Calculated properties

Task: estimate the r2SCAN result for K_i in ordered In0.25Al0.75P [P-43m, no. 215] (an ordered alloy) (remark: this charge state isn't settled).
Answer: d_min(K–P), q = -1 2.75 Å